First-principles data

r2SCAN meta-GGA gives interstitial hydrogen in amorphous indium gallium zinc oxide (In:Ga:Zn = 3:1:1) (q = +1, H attached to an O that binds In at 2.13 Å, 2.29 Å and 2.54 Å, with the second-nearest O 2.03 Å from H) (remark: a learned potential made the glass; this method's wavenumbers just missed their lab check) a harmonic O-H stretch wavenumber of 3440 cm-1, a O-H bond length of 0.981 Å and a Bader charge of H of 0.62 e. HSE06 hybrid DFT gives a complex of Si-site P and an O self-interstitial (P_Si–O_i) in low quartz (silicon(IV) oxide) (most stable geometry for each charge state) (remark: not checked against measurements) a relaxation volume (charge 0) of 3.5 Å³. LAK on r²SCAN geometries predicts that an O atom (bonded to 2 Ga and 1 Zn; 2.75 Å from the defect) (the higher in coupling of 2 such) at interstitial H (charge -1; as H on metal; nearest metals Ga at 1.6 Å, Zn at 1.8 Å, Ga at 2.9 Å, Ga at 3.2 Å and Zn at 3.2 Å) in amorphous Ga-Zn-O with Ga:Zn = 2:1 (remark: such values missed their lab check; a learned potential made the glass; usually not the lowest form at this charge; includes a lasting rearrangement of the glass) has a quadrupole coupling C_Q of ¹⁷O of 5.21 MHz. r²SCAN+rVV10 gives an inhibitor layer of aniline (bound by aniline → C6H6N* + ½ H2) on pristine Cu(110) (in-plane cell area 1.08 nm², areal density of 0.9 molecules/nm²) a fraction of the surface covered by the molecules' van der Waals spheres of 0.35, a diameter of the widest opening of 7.4 Å and a mean height of the molecules' top atoms above the surface of 2.7 Å. ωB97M-V/SMD//B3LYP-D4 with no outer waters predicts that [Cr(C2H4O7P2)(H2O)4]- in aqueous media (octahedral, quartet, ligand bound by 2 phosphoryl O, protonated at alcohol O; ligand, in any protonation state: 1-hydroxyethane-1,1-diphosphonate) has a HOMO energy of -9.490 eV, a LUMO energy (may be a diffuse state) of 0.557 eV, a continuum solvation energy of -586.1 kJ/mol and a dipole moment (about the center of mass) of 31.54 D. r²SCAN + Boltzmann transport with electron-phonon scattering gives AuCu3-type LaTl3 (remark: this method missed its lab check) a phonon-limited resistivity at 295 K of 22.1 μΩ cm and an electron mean free path at 295 K, as ρλ over the phonon-limited resistivity of 5.97 nm. PBEsol on HSE06 geometries gives a complex of Si-site Mg and the Si vacancy (Mg_Si–V_Si) in 4H-carborundum (4H polytype, charge +1, spin 3/2, on the quasi-cubic site of Si and the quasi-cubic site of Si, about C1 symmetry, nucleus: C with 4 Si at 1.88 to 1.90 Å, 2.94 Å from the atom with the most spin) (remark: a state with opposed spins is lower; the ground state is unsure) an isotropic ¹³C hyperfine coupling a of 7.03 MHz, an axial ¹³C hyperfine coupling b (A∥ = a + 2b) of 2.79 MHz and a net spin on the atom (in its Voronoi cell) of 0.093 electrons. rev-vdW-DF2//r²SCAN+rVV10 gives the reaction Al* + 3 F* + 3 HNMe2(g) → Al(NMe2)3(g) + 3 HF(g) at the added Al atom (originally bonded to 5 F) on α-AlF3(01-12) with one added AlF3 unit (1.92 nm² cell) (remark: r2SCAN+rVV10 missed its lab check on which materials etch) an overall reaction energy per atom removed of 5.87 eV. PBE0-D3(BJ)/SMD//B3LYP-D4 gives Si–O scission in Si(OH)3-OH by NH2O⁻(aq) (associative pathway, 3 additional explicit waters, etchant concentration 1 mol/L) (remark: this method missed its lab check) a Gibbs energy barrier at 25 °C (largest rise from the reactants or any minimum reached first) of 81.5 kJ/mol and a log10 of the Eyring rate per bond in s⁻¹ (25 °C, 1 mol/L of etchant) of -1.5. DFT (PBEsol) predicts that the anatase polymorph of TiO2 doped substitutionally with 1 Lu (for Ti) and interstitially with 1 H per 8 formula units (lowest-energy config. found, zero-stress cell, s.g. Cm, ideal-anatase axes a ≤ b, monodomain, const. strain, 0 K) (remark: the same calculation in r2SCAN+rVV10 missed its lab check; the cell is polar, so this may be a frozen ferroelectric's response) has a permittivity between fields of ±1 MV/cm (along b) of 74.0, a polarization induced by 1 MV/cm (along b, in the stiffer sense) of 6.02 μC/cm², an energy density stored at 1 MV/cm (along b, in the stiffer sense) of 2.64 J/cm³, a polarization induced by 1 MV/cm (along b, in the softer sense) of 6.92 μC/cm² and an energy density stored at 1 MV/cm (along b, in the softer sense) of 2.98 J/cm³. r²SCAN with spin–orbit coupling + Boltzmann transport with a constant mean free path predicts that Mg2Ir5SiB2 [P4/mbm, No. 127] (r2SCAN-relaxed structure) (remark: the same calculation in r2SCAN missed its lab check; the mean Hall coefficient's sign depends on the scattering that is assumed; so anisotropic that a polycrystal's value can lie far from the mean) has an ordinary weak-field Hall coefficient at 295 K (negative if electron-like) (field along a) of 4.35 ×10⁻¹⁰ m³/C, an ordinary weak-field Hall coefficient at 295 K (negative if electron-like) (field along c) of -5.26 ×10⁻¹⁰ m³/C and an ordinary weak-field Hall coefficient at 295 K (negative if electron-like) (averaged over directions) of 1.15 ×10⁻¹⁰ m³/C. CCSD(T) with measured sublimation enthalpies gives the reaction Mo(CH2CHCH2)Cp(CO)2(g) + 18 N2O(g) → Mo(s) + 10 CO2(g) + 5 H2(g) + 18 N2(g) a reaction enthalpy at 298 K of -55.22 eV.